Calculated properties

With r2SCAN+U, we obtain for Sr7Cu24PdO32 [Cmm2] a formation energy of -1.27 eV per atom.
With r2SCAN+rVV10, we obtain for FePt3Sb3As3Te2 [P21] a formation energy of -0.40 eV per atom.
With PBEsol, we obtain for ordered NiGe0.25Si1.75 [P-43m] a formation energy of -0.41 eV per atom.
With r2SCAN+U+rVV10, we obtain for Mn13(As6O12)2(OH)14 [P-1] a formation energy of -1.51 eV per atom.
Calculations on Ba5Sb3 [P63/mcm] with r2SCAN+rVV10 yield a formation energy of -1.26 eV per atom.
Calculations on RhOs3Te8 [R-3] with r2SCAN yield a formation energy of -0.20 eV per atom.
With r2SCAN+rVV10, we obtain for Sr4CdCl10 [I4/m] a formation energy of -2.57 eV per atom.
With r2SCAN+rVV10, we obtain for CuCd(OH)Cl2 [P-3m1] a formation energy of -1.00 eV per atom.
With r2SCAN+rVV10, we obtain for Cs2BeI4 [Pnma] a formation energy of -1.36 eV per atom.
With r2SCAN, we obtain for TiSi [Pnma] a formation energy of -0.79 eV per atom. In experiments on TiSi (orthorhombic, Pnma), the formation enthalpy is -39.2 kcal/mol.
Calculations on ZnB144O23 [Cm] (spin polarization neglected) with r2SCAN yield a formation energy of -0.69 eV per atom.
Calculations on Y3GaN [Pm-3m] with r2SCAN+rVV10 yield a formation energy of -1.16 eV per atom.
With r2SCAN, we obtain for Ni5As4S2 [P-3m1] a formation energy of -0.30 eV per atom.
With r2SCAN+rVV10, we obtain for Cu2CdGeTe2Se2 [C2] a formation energy of -0.29 eV per atom.
Calculations on Cd2Pb3Bi [I41/amd] with r2SCAN yield a formation energy of 0.07 eV per atom.
Calculations on Mg38GeO40 [P1] with HSE06 yield a formation energy of -2.75 eV per atom.
Calculations on Fe3Al2 [Pmmm] with r2SCAN yield a formation energy of -0.16 eV per atom.
With HSEsol, we obtain for K5CuO2Se [P4/mmm] a formation energy of -1.15 eV per atom.
Calculations on V3(PO4)2 [Cmce] with r2SCAN+U yield a formation energy of -2.44 eV per atom.
With r2SCAN, we obtain for LaTiTaO6 [P-31m] a formation energy of -3.42 eV per atom.
Calculations on Lu4C3 [I-43d] with r2SCAN+rVV10 yield a formation energy of -0.54 eV per atom.
With r2SCAN, we obtain for KSbS3 [P21] a formation energy of -0.64 eV per atom.
With r2SCAN, we obtain for TiTaS4 [Cc] a formation energy of -1.32 eV per atom.
Calculations on K2Ba [P63/mmc] with r2SCAN+rVV10 yield a formation energy of 0.05 eV per atom.